Computed values

With r2SCAN+rVV10, we obtain for a periodic stack of TiO<sub>2</sub> and SnO<sub>2</sub> (001) layers sharing one rutile lattice (7 and 1 cation planes in turn, stress-free, space group Pmna) (remark: not checked against measurements) a relative contribution of O orbitals to the VB edge of 0.98, a CBM Ti fraction of 0.93 and a CBM O fraction of 0.05.
With RPBE on rescaled r2SCAN geometries, we obtain for a free-standing (100) slab, 0.75 nm thick, of intermetallic RuAl [Pm-3m] (5 atomic layers, Al-terminated on both sides, ordered Cl adlayer of 5.6 atoms/nm² on the top surface) a density of states at the Fermi energy per conductor atom of 0.404 states/(eV atom).
With r2SCAN, we obtain for As-site-doped GaAs (F-43m) with 3.4×10²⁰ Si atoms per cm³ (1.56% of that sublattice) (periodic dopants in the neutral charge state, lattice vectors of the r2SCAN-relaxed undoped host, spin-orbit effects omitted) (remark: the same calculation in HSE06 missed its lab check) a theoretical ΔE<sub>g</sub> on doping (host-like band edges) of -0.018 eV.
With HSE06 on r2SCAN geometries, we obtain for an O atom (bonded to 1 In, 1 Ga and 2 Zn; 3.32 Å from the defect) at interstitial H (charge -1; as a hydroxyl; nearest metals Ga at 2.5 Å, Zn at 2.7 Å, In at 2.8 Å, Ga at 3.4 Å and Zn at 3.6 Å) in non-crystalline In–Ga–Zn oxide with [In]:[Ga]:[Zn] = 1:1:4 (remark: such values missed their lab check; a learned potential made the glass; metals trap two of the electrons, and in HSE06 such forms are almost never as stable as charge +1; includes a lasting rearrangement of the glass) a ¹⁷O quadrupole coupling constant (C_Q) of -2.26 MHz.
Calculations on the reaction Si-N + HF → Si-F + H-N of one molecule with one Si-N bond in non-crystalline SiCN hydrogenated to 21 at.% H (cell formula Si<sub>46</sub>N<sub>32</sub>C<sub>26</sub>H<sub>28</sub>) (N bound to 3 Si is displaced from Si with 2 N and 2 C ligands, at a single representative 1.73 Å bond forming Si–N–Si angles of 121° and 122°) with r2SCAN+rVV10 (remark: this method missed its lab check on reaction energies; the glass is a bond-switching model; this glass's gap and easiest reactions may be those of defects; the attacked bond doesn't fully break) yield a reaction Gibbs energy at 25 °C and 1 bar partial pressure of each gas of 1.29 eV, a reaction Gibbs energy at 400 °C and 1 bar partial pressure of each gas of 1.87 eV and a reaction Gibbs energy at 900 °C and 1 bar partial pressure of each gas of 2.63 eV.
With r2SCAN+rVV10, we obtain for an α-In2Se3-type monolayer of Ga2Se3 (at -1% biaxial strain, uniform polarization reversal at fixed lattice, starting with the fourfold metal below and sixfold above, s is the path length over all atoms) (remark: not checked against measurements) a height of the middle anion above the metals' mean at s = 2.23 Å of 0.00 Å.
Calculations on adsorbed CO on bare W(110) (molecular adsorption, coverage 0.88 nm⁻²) with RPBE yield a length of the shortest adsorbate-to-surface C-W bond of 2.01 Å.
Calculations on the reaction SiH4 → SiH3* + H* on clean germanium (100) surface with p(2×2) ordering of buckled dimers (1.28 nm² slab cell, gas phase at 10 Pa) with transition-state theory on r2SCAN+rVV10 (remark: this method missed its lab check on sticking probabilities; a lower path may exist) yield an E<sub>a</sub>(from adsorbed state, 250 °C) in the Arrhenius rate law of 0.51 eV, a log10 of the attempt frequency for reaction from the adsorbed state in s⁻¹ at 250 °C of 12.2, a common logarithm of the forward reaction rate coefficient (per second, from the adsorbed state) at 250 °C of 7.3, a log10(k<sub>rev</sub>/s⁻¹) at 250 °C of -3.9 and a log10 of the forward rate per site in s⁻¹ at 250 °C, ignoring the reverse reaction of 0.2.
Calculations on a free-standing (111) film of 5 cation layers cut from polar orthorhombic (Pca21) ZrO2 (polar axis c, with 1 H2O taken up on each face per 46 Å² cell) with PBEsol on r2SCAN+rVV10 geometries (remark: not checked against measurements) yield a bulk energy difference ΔE, parent phase minus monoclinic (P21/c) phase of 52.3 meV per cation.
Calculations on a Ga atom (bonded to 4 O; 3.76 Å from the defect) at an O vacancy holding one H (charge +1; as H on metal; the missing O was bonded to 4 In; nearest metals In at 2.0 Å, In at 2.3 Å, In at 2.4 Å, In at 2.4 Å and In at 3.4 Å) in non-crystalline In–Ga–Zn oxide with [In]:[Ga]:[Zn] = 3:1:2 with LAK on r2SCAN geometries (remark: such values missed their lab check; a learned potential made the glass; the structure isn't a minimum in HSE06; includes a lasting rearrangement of the glass) yield a C_Q(⁷¹Ga) of -17.4 MHz.
Calculations on the B–Na pair (neutral atoms, isolated) (lowest unrestricted SCF solution located) with scalar-relativistic r2SCAN yield a net number of unpaired spins at a separation of 0.6 Å of 2, a net number of unpaired spins at a separation of 0.7 Å of 2, a net number of unpaired spins at a separation of 0.8 Å of 2, a net number of unpaired spins at a separation of 0.9 Å of 2, a net number of unpaired spins at a separation of 1 Å of 2 and a net number of unpaired spins at a separation of 1.1 Å of 2.
Calculations on Cr<sub>Al</sub> in In<sub>3</sub>AlAs<sub>4</sub> (indium aluminum arsenide) [P-43m] (ordered alloy) with r2SCAN+rVV10 with HSE06 band edges (remark: this method missed its lab check) yield a maximum stable charge state of 1 e and a lowest stable charge state q of -1 e.
With r2SCAN+rVV10, we obtain for the reaction Zn* + 2 HCl(g) + TMEDA(g) → Zn vacancy holding 2 H + ZnCl2(TMEDA)(g) (TMEDA = tetramethylethylenediamine) at a top Zn atom (originally bonded to 3 O) on unmodified (10-10) surface of B4-type (wurtzite) ZnO (lateral cell area of 1.34 nm²) (remark: not checked against measurements) an overall reaction energy, normalised to the number of atoms removed of -3.09 eV.
Calculations on an O atom (bonded to 2 In and 1 Zn; 3.92 Å from the defect) at interstitial H (charge -1; as H on metal; nearest metals Zn at 1.6 Å, In at 2.0 Å, Zn at 2.8 Å, Zn at 3.5 Å and Zn at 3.6 Å) in non-crystalline In–Ga–Zn oxide with [In]:[Ga]:[Zn] = 2:1:2 with r2SCAN (remark: not checked against measurements; a learned potential made the glass; usually not the lowest form at this charge; without the cell's charged background, about 0.2 eV higher per unit of positive charge; with the core hole its sign may differ) yield an initial-state O 1s core-level binding energy shift relative to the O average in the defect-free film of -1.09 eV and an initial-state ΔBE(O 1s) vs. the same atom without the defect of -0.19 eV.
With LAK on r2SCAN geometries, we obtain for a Ga atom (bonded to 4 O at 1.79 to 1.86 Å) (the higher in coupling of 2 such) in non-crystalline In–Ga–Zn oxide with [In]:[Ga]:[Zn] = 1:3:2 (quenched sample no. 1, free of defects) (remark: such values missed their lab check; a learned potential made the glass) a C_Q(⁷¹Ga) of 16.4 MHz.
With HSE06-D3(BJ)//r2SCAN+rVV10 with a CCSD(T) cluster correction, we obtain for the etch step (*O)3Si(CH3) + HF(g) + HF(g) → (*O)3SiF + CH4(g) + HF(g) (HF replacing CH3, with a second HF as the proton's relay) on amorphous SiO2 with 4.1 Si-CH3 per nm² (at the Si that starts bonded to O at 1.62, O at 1.64, O at 1.67 and C at 1.85 Å, whose 1.85 Å bond breaks, 1.45 nm² cell) (remark: r2SCAN+rVV10 missed its lab check on barriers; may include the release of crowding strain; one patch of a glass that a learned potential made; one site of one small amorphous model) an activation energy from the adsorbed state of 2.67 eV, a transition-state energy relative to the separated reactants of 1.90 eV and a backward barrier from the surface-bound products of 3.95 eV.